Calculated properties

DFT-r2SCAN predicts that an O atom (bonded to 2 Ga and 1 Zn; 3.04 Å from the defect) (the higher in shift of 2 such) at an O vacancy (charge 0; the missing O was bonded to 1 Ga and 3 Zn; nearest metals Zn at 1.5 Å, Ga at 1.6 Å, Zn at 2.0 Å, Zn at 2.7 Å and Zn at 3.5 Å) in a-In–Ga–Zn–O with cation ratio In:Ga:Zn = 1:3:6 (remark: not checked against measurements; a learned potential made the glass; with the core hole its sign may differ) has an initial-state O 1s binding-energy shift (relative to its element's mean in the defect-free film) of 0.24 eV and an initial-state O 1s binding-energy shift (relative to the same atom without the defect) of -0.06 eV. DFT-r2SCAN predicts that an O atom (bonded to 1 Ga and 2 Zn; 3.75 Å from the defect) at an O vacancy (charge +2; the missing O was bonded to 4 Zn; nearest metals Zn at 2.4 Å, Zn at 2.5 Å, Zn at 2.7 Å, Zn at 2.8 Å and Zn at 3.2 Å) in amorphous Ga-Zn oxide (Ga:Zn = 1:2) (remark: not checked against measurements; a learned potential made the glass; without the cell's charged background, about 0.2 eV higher per unit of positive charge; with the core hole its sign may differ) has an initial-state O 1s binding-energy shift (relative to its element's mean in the defect-free film) of -0.05 eV and an initial-state O 1s binding-energy shift (relative to the same atom without the defect) of 0.10 eV. DFT-r2SCAN predicts that an O atom (bonded to 1 In, 1 Ga and 1 Zn; 2.89 Å from the defect) at an O vacancy holding two H (charge 0; as two H on metals; the missing O was bonded to 1 In, 1 Ga and 1 Zn; nearest metals Ga at 1.7 Å, Zn at 2.0 Å, In at 2.6 Å, Zn at 3.0 Å and In at 3.6 Å) in amorphous InGaZnO4 of low density (5.24 g/cm³) (remark: not checked against measurements; a learned potential made the glass; includes a lasting rearrangement of the glass; with the core hole its sign may differ) has an initial-state O 1s binding-energy shift (relative to its element's mean in the defect-free film) of -0.13 eV and an initial-state O 1s binding-energy shift (relative to the same atom without the defect) of -0.04 eV. DFT-r2SCAN gives an O atom (bonded to 4 Zn; 3.03 Å from the defect) at interstitial H (charge +1; as a hydroxyl; nearest metals Zn at 2.2 Å, Zn at 2.3 Å, Zn at 2.5 Å, Zn at 2.8 Å and Zn at 2.9 Å) in amorphous In-Zn oxide (In:Zn = 1:5) (remark: not checked against measurements; a learned potential made the glass; without the cell's charged background, about 0.2 eV higher per unit of positive charge; with the core hole its sign may differ) an initial-state O 1s binding-energy shift (relative to its element's mean in the defect-free film) of 0.09 eV and an initial-state O 1s binding-energy shift (relative to the same atom without the defect) of 0.49 eV. DFT-r2SCAN gives an O atom (neighbours Zn at 1.92 Å (which has 3 O), Zn at 2.01 Å (4 O), Zn at 2.05 Å (4 O), Zn at 2.07 Å (6 O); 2.24 Å from the defect) at an O vacancy with one H 3.2 Å away (charge -1; as H on metal; the missing O was bonded to 4 Zn; the metals nearest to the vacant site are Zn at 1.5 Å, Zn at 1.6 Å, Zn at 2.0 Å, Zn at 2.7 Å and Zn at 3.2 Å) in a-In-Zn-O (cation ratio In:Zn = 1:3) (remark: not checked against measurements; a learned potential made the glass; it may ionize in a larger cell; metals trap two of the electrons, and in HSE06 such forms are almost never as stable as charge +1; without the cell's charged background, about 0.2 eV higher per unit of positive charge; with the core hole its sign may differ) an initial-state O 1s binding-energy shift (relative to its element's mean in the defect-free film) of -0.50 eV and an initial-state O 1s binding-energy shift (relative to the same atom without the defect) of -0.60 eV. DFT-r2SCAN predicts that an O atom (bonded to 4 Zn; 2.71 Å from the defect) at an O vacancy holding one H (charge -1; as H on metal; the missing O was bonded to 1 Ga and 2 Zn; nearest metals Ga at 1.5 Å, Zn at 1.5 Å, Zn at 1.9 Å, Zn at 3.1 Å and Zn at 3.2 Å) in a-Ga-Zn-O (cation ratio Ga:Zn = 1:5) (remark: not checked against measurements; a learned potential made the glass; it may ionize in a larger cell; metals trap two of the electrons, and in HSE06 such forms are almost never as stable as charge +1; without the cell's charged background, about 0.2 eV higher per unit of positive charge; with the core hole its sign may differ) has an initial-state O 1s binding-energy shift (relative to its element's mean in the defect-free film) of -0.10 eV and an initial-state O 1s binding-energy shift (relative to the same atom without the defect) of 0.03 eV. DFT-r2SCAN gives an O atom (bonded to 2 In and 1 Ga; 2.95 Å from the defect) at an O vacancy holding one H (charge -1; as H on metal; the missing O was bonded to 3 In and 1 Ga; nearest metals In at 2.1 Å, In at 2.2 Å, Ga at 2.5 Å, In at 2.7 Å and In at 3.6 Å) in a-In-Ga-O (cation ratio In:Ga = 3:1) (remark: not checked against measurements; a learned potential made the glass; it may ionize in a larger cell; metals trap two of the electrons, and in HSE06 such forms are almost never as stable as charge +1; without the cell's charged background, about 0.2 eV higher per unit of positive charge; with the core hole its sign may differ) an initial-state O 1s binding-energy shift (relative to its element's mean in the defect-free film) of -0.13 eV and an initial-state O 1s binding-energy shift (relative to the same atom without the defect) of 0.11 eV. DFT-r2SCAN predicts that an O atom (bonded to 4 Ga; to 3 Ga without the defect; 2.56 Å from the defect) at interstitial H (charge -1; as H on metal; nearest metals Zn at 1.7 Å, Ga at 1.7 Å, Zn at 2.8 Å, Ga at 3.1 Å and Ga at 3.1 Å) in amorphous Ga-Zn oxide (Ga:Zn = 5:1) (remark: not checked against measurements; a learned potential made the glass; usually not the lowest form at this charge; without the cell's charged background, about 0.2 eV higher per unit of positive charge; with the core hole its sign may differ) has an initial-state O 1s binding-energy shift (relative to its element's mean in the defect-free film) of -0.28 eV and an initial-state O 1s binding-energy shift (relative to the same atom without the defect) of -0.21 eV. DFT-r2SCAN gives an O atom (bonded to 2 In and 2 Ga; 2.84 Å from the defect) at an O vacancy holding two H (charge 0; as two H on metals; the missing O was bonded to 2 In and 2 Ga; nearest metals In at 1.9 Å, Ga at 2.1 Å, In at 2.1 Å, Ga at 2.9 Å and Ga at 3.4 Å) in a-In-Ga-O (cation ratio In:Ga = 2:1) (remark: not checked against measurements; a learned potential made the glass; includes a lasting rearrangement of the glass; with the core hole its sign may differ) an initial-state O 1s binding-energy shift (relative to its element's mean in the defect-free film) of 0.46 eV and an initial-state O 1s binding-energy shift (relative to the same atom without the defect) of -0.31 eV. DFT-r2SCAN gives an O atom (bonded to 1 In, 1 Ga and 1 Zn; 3.51 Å from the defect) at an O vacancy holding two H (charge +2; as one H on metal and a hydroxyl; the missing O was bonded to 2 Ga and 1 Zn; nearest metals Ga at 1.9 Å, Ga at 2.2 Å, Zn at 2.6 Å, Ga at 3.0 Å and Ga at 3.6 Å) in a-In–Ga–Zn–O with cation ratio In:Ga:Zn = 1:4:1 (remark: not checked against measurements; a learned potential made the glass; without the cell's charged background, about 0.2 eV higher per unit of positive charge; with the core hole its sign may differ) an initial-state O 1s binding-energy shift (relative to its element's mean in the defect-free film) of -0.22 eV and an initial-state O 1s binding-energy shift (relative to the same atom without the defect) of 0.02 eV. DFT-r2SCAN predicts that an O atom (bonded to 1 Ga and 2 Zn; 2.89 Å from the defect) at an O vacancy (charge 0; the missing O was bonded to 2 Ga and 1 Zn; nearest metals Ga at 1.5 Å, Ga at 1.6 Å, Zn at 2.3 Å, Zn at 3.3 Å and Ga at 3.6 Å) in a-Ga-Zn-O (cation ratio Ga:Zn = 1:1) (remark: not checked against measurements; a learned potential made the glass; with the core hole its sign may differ) has an initial-state O 1s binding-energy shift (relative to its element's mean in the defect-free film) of -0.12 eV and an initial-state O 1s binding-energy shift (relative to the same atom without the defect) of -0.03 eV. DFT-r2SCAN predicts that an O atom (bonded to 2 Ga and 1 Zn; 3.20 Å from the defect) at interstitial H (charge +1; as a hydroxyl; nearest metals Ga at 2.3 Å, Ga at 2.4 Å, Ga at 2.6 Å, Zn at 2.6 Å and Zn at 3.0 Å) in amorphous Ga-Zn oxide (Ga:Zn = 2:1) (remark: not checked against measurements; a learned potential made the glass; without the cell's charged background, about 0.2 eV higher per unit of positive charge; with the core hole its sign may differ) has an initial-state O 1s binding-energy shift (relative to its element's mean in the defect-free film) of 0.42 eV and an initial-state O 1s binding-energy shift (relative to the same atom without the defect) of 0.13 eV. DFT-r2SCAN predicts that an O atom (bonded to 3 Ga; 2.79 Å from the defect) at an O vacancy (charge +2; the missing O was bonded to 4 Ga; nearest metals Ga at 2.2 Å, Ga at 2.3 Å, Ga at 3.1 Å, Ga at 3.1 Å and Ga at 3.1 Å) in a-In-Ga-O (cation ratio In:Ga = 1:5) (remark: not checked against measurements; a learned potential made the glass; includes a lasting rearrangement of the glass; without the cell's charged background, about 0.2 eV higher per unit of positive charge; with the core hole its sign may differ) has an initial-state O 1s binding-energy shift (relative to its element's mean in the defect-free film) of 0.46 eV and an initial-state O 1s binding-energy shift (relative to the same atom without the defect) of 0.60 eV. DFT-r2SCAN predicts that an O atom (bonded to 2 In and 1 Ga; 3.27 Å from the defect) at an O vacancy holding one H (charge -1; as H on metal; the missing O was bonded to 1 In, 2 Ga and 1 Zn; nearest metals In at 1.6 Å, Ga at 2.0 Å, Ga at 2.1 Å, Zn at 2.7 Å and Ga at 3.5 Å) in amorphous In-Ga-Zn oxide (In:Ga:Zn = 2:3:1) (remark: not checked against measurements; a learned potential made the glass; it may ionize in a larger cell; metals trap two of the electrons, and in HSE06 such forms are almost never as stable as charge +1; without the cell's charged background, about 0.2 eV higher per unit of positive charge; with the core hole its sign may differ) has an initial-state O 1s binding-energy shift (relative to its element's mean in the defect-free film) of -0.42 eV and an initial-state O 1s binding-energy shift (relative to the same atom without the defect) of -0.38 eV. DFT-r2SCAN gives an O atom (bonded to 2 In and 1 Ga; 3.10 Å from the defect) at an O vacancy (charge 0; the missing O was bonded to 1 In and 2 Ga; nearest metals Ga at 1.5 Å, In at 1.5 Å, Ga at 2.5 Å, Ga at 3.3 Å and In at 3.4 Å) in amorphous In-Ga oxide (In:Ga = 1:2) (remark: not checked against measurements; a learned potential made the glass; with the core hole its sign may differ) an initial-state O 1s binding-energy shift (relative to its element's mean in the defect-free film) of 0.14 eV and an initial-state O 1s binding-energy shift (relative to the same atom without the defect) of 0.08 eV. DFT-r2SCAN gives an O atom (bonded to 3 In and 1 Ga; 3.56 Å from the defect) at interstitial H (charge +1; as a hydroxyl; nearest metals Ga at 2.4 Å, In at 2.6 Å, Ga at 2.6 Å, In at 2.9 Å and In at 2.9 Å) in a-In–Ga–Zn–O with cation ratio In:Ga:Zn = 3:1:1 (remark: not checked against measurements; a learned potential made the glass; without the cell's charged background, about 0.2 eV higher per unit of positive charge; with the core hole its sign may differ) an initial-state O 1s binding-energy shift (relative to its element's mean in the defect-free film) of -0.14 eV and an initial-state O 1s binding-energy shift (relative to the same atom without the defect) of 0.12 eV.